Calculated properties

compound & space group & case & functional & remark & result \\
\hline
gas-phase abstraction Pt(CH3)2(cod) + OH → Pt(cyclo[CH2CH2CHCHCH2CHCHCH])(CH3)2 + H2O & - & cod: 1,5-cyclooctadiene & ωB97X-D3(BJ) & - & ΔS‡(298 K, 1 bar) relative to separated reactants on the doublet surface -135.3 J/(mol K); ZPE(TS) − ΣZPE(isolated reactants) for the doublet path -3.9 kJ mol⁻¹ \\
Ag2ScAl & Fm-3m & - & PBEsol + Boltzmann transport & the same calculation in r2SCAN missed its lab check & phonon-limited electrical resistivity at 295 K 17.8 μΩ·cm; phonon-limited electrical resistivity at 373 K 22.7 μΩ·cm; phonon-limited electrical resistivity at 673 K 41.3 μΩ·cm \\
SiMe4 adsorbed on amorphous SiO2 with 4.1 Si-CH3 per nm² & - & coverage 0.69 per nm², intact & r2SCAN+rVV10 & one small patch, and a learned potential made the glass & surface distortion energy 0.01 eV; energy cost of distorting the adsorbate from its free geometry to its adsorbed geometry 0.02 eV; interaction energy between the deformed adsorbate and the deformed surface -0.39 eV; ΔEc,nl on adsorption (nonlocal dispersion term) -0.31 eV \\
clean ruthenium (0001) surface & - & inhibitor layer of butyl(dimethylamino)dimethylsilane (bound by SiMe2(nBu)(NMe2) → SiC8H20N* + ½ H2), 1.57 nm² cell & RPBE//r2SCAN+rVV10 & r2SCAN+rVV10 missed its lab check on layers' densities and losses & reaction energy per molecule for raising the grafting density from 0 to 0.6 nm⁻² 0.80 eV; reaction energy per molecule for raising the grafting density from 0.6 to 1.3 nm⁻² 1.66 eV; reaction energy per molecule for raising the grafting density from 1.3 to 1.9 nm⁻² 1.04 eV; reaction energy per molecule for raising the grafting density from 1.9 to 2.5 nm⁻² 2.96 eV \\
amorphous In-Ga oxide (In:Ga = 1:2) & - & Ga atom (bonded to 4 O; 3.71 Å from the defect) at an O vacancy (charge 0; the missing O was bonded to 1 In and 2 Ga; nearest metals Ga at 1.6 Å, Ga at 1.7 Å, In at 2.2 Å, In at 3.3 Å and Ga at 3.5 Å) & HSE06 on r2SCAN geometries & such values missed their lab check; a learned potential made the glass & ⁷¹Ga C_Q -11.1 MHz \\
adsorbate-free Rh(111) & - & C atom (in C4H9S; bonded to 3 H and C) of reacted BuSH (split into C4H9S (on Rh) and H (on Rh)), coverage 1.01 per nm² & r2SCAN on r2SCAN+rVV10 geometries & other products may be lower & C Bader charge (ground state) 0.02 e; final-state Bader charge of C, including the core-hole charge -1.12 e; gain in QTAIM electron population of the adsorbate due to the core hole (exaggerates the charge transfer) 0.37 \\
hydroxylated m-ZrO₂(1̄11), bridging OH coverage 4.5 nm⁻² & - & reaction HfCp(OMe)3 → Hf(C5H5)(OMe)2* + OMe* (with one of the surface's OH pulled off it and onto the Hf; HfCp(OMe)3 = (cyclopentadienyl)trimethoxohafnium), 1.33 nm² cell, gas at 10 Pa & transition-state theory on rev-vdW-DF2//r2SCAN+rVV10 & this method missed its lab check on sticking probabilities; includes a rearrangement of the surface; the product can fall back, so it assumes a further step that takes 1 s; the product is barely a minimum; with estimated vibrations & log10 of the net turnover frequency in s⁻¹ at 150 °C, neglecting competing reactions -10.4; log10 of the net turnover frequency in s⁻¹ at 250 °C, neglecting competing reactions -8.2; log10 of the net turnover frequency in s⁻¹ at 350 °C, neglecting competing reactions -6.7; log10 of the net turnover frequency in s⁻¹ at 450 °C, neglecting competing reactions -5.8 \\
the gas-phase reaction Rh(hfac)(CO)2 + H2 → RhH(CO)2 + Hhfac & - & hfac: hexafluoroacetylacetonato & ωB97M-V//PBE0-D3(BJ) & not checked against measurements & reaction enthalpy ΔHr at T = 298 K 155.9 kJ mol⁻¹; reaction Gibbs free energy at 298 K and 1 bar 128 kJ mol⁻¹; reaction Gibbs free energy at 500 K and 1 bar 108 kJ mol⁻¹; reaction Gibbs free energy at 700 K and 1 bar 90 kJ mol⁻¹ \\
(Ta, N) co-doped rutile TiO₂ with 2 Ta replacing Ti and 2 N replacing O in 8 formula units & - & lowest arrangement found, stress-free, space group P1, the ideal rutile cell's axes a ≤ b, single domain at 0 K and fixed strain & PBEsol & the same calculation in r2SCAN+rVV10 missed its lab check; the cell is polar, so this may be a frozen ferroelectric's response; undoped rutile TiO2 comes out much too soft & avg. static dielectric constant κ 168; static εr (E ∥ a) 161; static dielectric constant along b 175; zero-frequency relative permittivity for E ∥ c 168 \\
α-Al₂O₃(0001) (initially bare) at a coverage of 0.7 HBr/nm² & - & 1.37 nm² cell & r2SCAN+rVV10 & from a provisional projection & back-bond strength as mean ICOHP before modification, Al–O bonds that stay intact at surface Al bonding to 1 added Br -6.94 eV; bond-averaged ICOHP for intact back bonds from surface Al with 1 added Br to neighboring O, after modification -5.65 eV \\
gaseous Rh(C5Me5)(CO)2⁻ & - & doublet, anion of: dicarbonyl(pentamethylcyclopentadienyl)rhodium & ωB97X-D3(BJ) & - & charge on the Rh atom from Hirshfeld population analysis (HPA) 0.19 e; Hirshfeld charge on the pentamethylcyclopentadienyl ligand -0.59 e; lowest Hirshfeld charge on any carbonyl ligand -0.31 e; highest q_Hirshfeld among the carbonyl ligands -0.29 e; Hirshfeld spin density on Rh 0.41; Hirshfeld spin population on the pentamethylcyclopentadienyl ligand 0.25 \\
amorphous In-Ga-Zn oxide (In:Ga:Zn = 1:1:2) & - & O atom (bonded to 1 In and 3 Zn; 2.71 Å from the defect) at an O vacancy holding one H (charge -1; as H on metal; the missing O was bonded to 1 In, 1 Ga and 2 Zn; nearest metals Zn at 2.0 Å, Ga at 2.0 Å, In at 2.1 Å, Zn at 2.3 Å and Zn at 3.4 Å) & r2SCAN & such values missed their lab check; a learned potential made the glass; it may ionize in a larger cell; metals trap two of the electrons, and in HSE06 such forms are almost never as stable as charge +1 & oxygen-17 quadrupolar coupling C_Q 5.30 MHz; asymmetry parameter η of the electric field gradient tensor 0.41 \\
zinc-blende gallium antimonide & - & point defect Mo_{Ga} & DD-RSH-CAM & an unsure finite-size correction & FWHM at room temperature of the luminescence from hole capture by a centre of charge -1 0.20 eV \\
the third transition state in the aqueous cleavage of the Si-B bond of Si(OH)3-BH3⁻ (a cluster model of boron-doped silicon) by water & - & 3 further explicit waters, in pure water, direct path with no adduct; at this point: Si-O forms, Si-B breaks and 3 H transfers & B3LYP-D4/C-PCM & - & Si–B distance to the leaving group 2.736 Å; imaginary frequency (absolute value) 131 1/cm; silicon–oxygen separation along the forming bond 2.436 Å; attack angle relative to the bond to the leaving group 166 deg \\
fcc Ir(100) with a p(1×1) O overlayer at 1 ML coverage & - & primitive surface cell & r2SCAN & the layer's order was imposed & avg. Ir-O bond length, deposit–substrate 1.92 Å \\
H/Pd(111) with 5.1 H atoms nm⁻² adsorbed on the originally clean surface & - & reaction H(g) → H(surface), 0.79 nm² cell & r2SCAN+rVV10 & this method missed its lab check; its electronic state is in doubt; r2SCAN+rVV10's magnetism here may be an artefact & coverage-averaged reaction energy, 0 → this coverage -2.97 eV \\
isolated neutral Ga–Sn atom pair & - & lowest electronic state found, head-on collision, by centre-of-mass energy & scalar-relativistic LDA & not checked against measurements & distance of closest approach r0 at E = 1 eV 1.887 Å; distance of closest approach r0 at E = 3 eV 1.784 Å; distance of closest approach r0 at E = 10 eV 1.595 Å; distance of closest approach r0 at E = 30 eV 1.369 Å; distance of closest approach r0 at E = 100 eV 1.109 Å; distance of closest approach r0 at E = 300 eV 0.882 Å \\
LaPd₅ & P6/mmm, hexagonal & r2SCAN structure & r2SCAN + Boltzmann transport with a constant mean free path & not checked against measurements & transverse ordinary magnetoresistance Δρ/ρ0 (three-axis mean, B × mean free path = 100 T·nm) 3.0 %; transverse ordinary magnetoresistance Δρ/ρ0 (three-axis mean, B × mean free path = 1000 T·nm) 61 %; orbital Δρ∥/ρ0 averaged over three axes at Bℓ = 100 T·nm 1.6 %; orbital Δρ∥/ρ0 averaged over three axes at Bℓ = 1000 T·nm 26 % \\
the gas-phase dissociation OsS → Os + S & - & - & ωB97M-V//ωB97X-D3(BJ) & not checked against measurements; includes a large, rough spin-orbit shift & 0 K bond dissociation energy 3.86 eV \\
ionizing collision of an electron with a free SiHFClI molecule producing SiHFCl + I⁺ + 2e & - & - & B2GP-PLYP-D3(BJ)//ωB97X-D3(BJ) & not checked against measurements & thermochemical onset at 0 K 13.49 eV \\
an O vacancy holding one H in amorphous In-Zn oxide (In:Zn = 2:1) & - & - & r2SCAN & a learned potential made the glass; not checked against measurements; leaves out levels buried in the valence band; some of its traps are shallow in r2SCAN, and may ionise in a larger cell & σ(occupied KS defect level) over sites, q = -1 0.26 eV \\
reaction Cu(dmap)2* → Cu(dmap)* + dmap* on Al-terminated θ-CuAl2(001) precovered with 3.8 CH3 per nm² & - & 1.83 nm² cell, dmap: 1-dimethylamino-2-propoxide & harmonic transition-state theory on r2SCAN+rVV10//rev-vdW-DF2 & the same calculation in rev-vdW-DF2 missed its lab check on clean surfaces' barriers; the saddle has no imaginary mode on a rigid slab; the surface itself rearranges; the layer rearranges into a higher form than its reference, and a lower one may exist; the search may have missed a lower arrangement of the layer; may be too fast, as any rise to the separated fragments isn't counted & log10 of the reactive uptake coefficient at 300 °C, excluding site blocking by the layer 0.0 \\
monoclinic (P21/c) HfO2 with Ge on 25% of the cation sites & - & stress-free, one quasi-random Hf24Ge8O64 cell & r2SCAN+rVV10 & the monoclinic phase is strongly distorted & unit-cell angle β 96.4 deg; volume per cation 33.08 Å^3 \\
reaction MoI₄* + SiH₃* → MoI₃* + SiH₃I* on the Si-terminated tetragonal MoSi₂(112) surface & - & - & optB88-vdW//rev-vdW-DF2 & the same calculation in rev-vdW-DF2 missed its lab check; a lower path, on which other bonds change too, may exist; no saddle, as the path falls straight to the products; further bonds break past the saddle & activation energy along the proposed path, from separately adsorbed reactants 0.45 eV \\